orthorhombic RuTe2
functional: r2SCAN meta-GGA
thermal expansion coefficient along the a axis at 300 K: 9.7 10⁻⁶/K
α_b (300 K): 7.7 10⁻⁶/K
c-axis CTE at 300 K: 5.3 10⁻⁶/K

ZrF4 (space group P21/c)
functional: r2SCAN meta-GGA
thermal expansion coefficient along the a axis at 300 K: 2.2 10⁻⁶/K
α_b (300 K): 8.0 10⁻⁶/K
c-axis CTE at 300 K: 9.3 10⁻⁶/K

tungsten cobalt phosphide WCoP2 (space group P6_3/mmc, #194)
functional: r2SCAN meta-GGA
thermal expansion coefficient along the a axis at 300 K: 5.3 10⁻⁶/K
α_b (300 K): 5.3 10⁻⁶/K
c-axis CTE at 300 K: 9.1 10⁻⁶/K

YCoGe (space group Pnma)
functional: r2SCAN meta-GGA
thermal expansion coefficient along the a axis at 300 K: 10.6 10⁻⁶/K
α_b (300 K): 8.8 10⁻⁶/K
c-axis CTE at 300 K: 17.0 10⁻⁶/K

wurtzite GaP (space group P63mc)
functional: r2SCAN meta-GGA
thermal expansion coefficient along the a axis at 300 K: 5.3 10⁻⁶/K
α_b (300 K): 5.3 10⁻⁶/K
c-axis CTE at 300 K: 5.3 10⁻⁶/K
measured: GaP (cubic, F-43m): linear thermal expansion coefficient = 5.3 10⁻⁶/K; GaP (zincblende, F-43m): linear thermal expansion coefficient = 5.3 10⁻⁶/K (300 K)

copper mercury oxide Cu2HgO4 (space group I4_1/a, #88)
functional: r2SCAN meta-GGA
thermal expansion coefficient along the a axis at 300 K: 12.7 10⁻⁶/K
α_b (300 K): 12.7 10⁻⁶/K
c-axis CTE at 300 K: 2.4 10⁻⁶/K

strontium cobalt oxide SrCo6O11 (space group P6_3/mmc, #194)
functional: r2SCAN+U
thermal expansion coefficient along the a axis at 300 K: 5.0 10⁻⁶/K
α_b (300 K): 5.0 10⁻⁶/K
c-axis CTE at 300 K: 13.0 10⁻⁶/K

vanadium boride V3B2 (space group P4/mbm, #127)
functional: r2SCAN meta-GGA
thermal expansion coefficient along the a axis at 300 K: 5.6 10⁻⁶/K
α_b (300 K): 5.6 10⁻⁶/K
c-axis CTE at 300 K: 4.8 10⁻⁶/K

lanthanum nickel oxide LaNiO3 (space group R-3c, #167)
functional: r2SCAN+U
thermal expansion coefficient along the a axis at 300 K: 5.3 10⁻⁶/K
α_b (300 K): 5.3 10⁻⁶/K
c-axis CTE at 300 K: 20.0 10⁻⁶/K
measured: linear thermal expansion coefficient = 12.5 10⁻⁶/K (rhombohedral), linear thermal expansion coefficient = 12.3 10⁻⁶/K (298 to 1073 K, oxygen-nonstoichiometric (3-δ), may include chemical expansion)

VO (space group Pmmn)
functional: r2SCAN+U
thermal expansion coefficient along the a axis at 300 K: 5.9 10⁻⁶/K
α_b (300 K): 8.5 10⁻⁶/K
c-axis CTE at 300 K: 10.9 10⁻⁶/K

beta-SeO2 (space group Pmc21)
functional: r2SCAN+rVV10
thermal expansion coefficient along the a axis at 300 K: 15.7 10⁻⁶/K
α_b (300 K): 8.8 10⁻⁶/K
c-axis CTE at 300 K: 63.0 10⁻⁶/K

gadolinium molybdenum oxide Gd2Mo2O7 (space group I4_1/a, #88)
functional: r2SCAN+U
thermal expansion coefficient along the a axis at 300 K: 8.3 10⁻⁶/K
α_b (300 K): 8.3 10⁻⁶/K
c-axis CTE at 300 K: 10.9 10⁻⁶/K